Simulation summary

formula & space group & system & method & remark & result \\
\hline
tetragonal ZnSi2As2Te2 & P-421m, No. 113 & - & HSE06 & - & theoretical minimum direct band gap 1.08 eV; mass density 4.88 g/cm³; energy relative to the most stable decomposition products 108 meV atom⁻¹ \\
orthorhombic Ru3AlB2 (ruthenium aluminum boride) & Pmm2, No. 25 & spin-orbit: if heavy & r2SCAN with the coupling to phonons & - & linear specific heat coefficient γ_el (r2SCAN, incl. any SOC correction) 4.99 mJ/(mol K²) \\
pyrite-type ZnSe2 & Pa-3 & - & r2SCAN+rVV10 & - & volume per atom 20.6 A^3/atom \\
trigonal LaMg2Bi2 intermetallic & P-3m1, No. 164 & (11-21) facet & r2SCAN+rVV10 & - & surface energy γ 0.59 J/m² \\
tetragonal beryllium tungstate & I-4, No. 82 & gap: G0W0 & G0W0 from r2SCAN & - & theoretical E_g^dir (G0W0, no excitonic effects) 8.22 eV \\
PbHfO3 & R3c & - & r2SCAN+rVV10 & - & magnetic moment per atom 0.00 μ_B/atom \\
rhombohedral CoGaV3Se8 (cobalt gallium vanadium selenide) & R3m, No. 160 & - & Boltzmann equation in r2SCAN & without scattering by spins & r2SCAN Boltzmann-transport lattice thermal conductivity anisotropy (highest/lowest direction) at 300 K 1.39; smallest eigenvalue of the κ_L tensor at 300 K (r2SCAN-BTE) 4.36 W/mK; mean phonon thermal conductivity at 300 K calculated with the r2SCAN functional 5.5 W/mK \\
CeV4O12 & P4/nbm & - & HSE06 & - & theoretical minimum direct band gap 3.06 eV \\